DFT results

Within DD-PBE0 on HSE06 geometries, the Ge$_{La}$–F$_{O}$ pair in A-type La$_2$O$_3$ (charge +1, spin 1/2, on the O site with 6 La at a mean 2.73 Å, about Cs symmetry, nucleus: La with 6 O at 2.33 to 2.69 Å and 1 F at 2.69 Å, 3.97 Å from the atom with the most spin, mean of 2 alike) (remark: this charge is never the stable one; the isotropic part lacks core polarization) is found to have an isotropic hyperfine constant a$_{iso}$ of ¹³⁹La of 15.5 MHz and a ¹³⁹La dipolar hyperfine term A$_{dip}$ (A∥ = A$_{iso}$ + 2A_dip) of 1.74 MHz.